PBEsol gives HoCuSnCl$_6$ (space group #146) (remark: 4f levels left out) a calculated E$_g$^dir of 2.53 eV.